Computed values

## ZnBe2Te3 [Imm2, #44]
r2SCAN+rVV10 results
magnetic moment: 0.00 Bohr magnetons per atom

## ThS2 [P-62m, #189]
r2SCAN results
magnetic moment: 0.00 Bohr magnetons per atom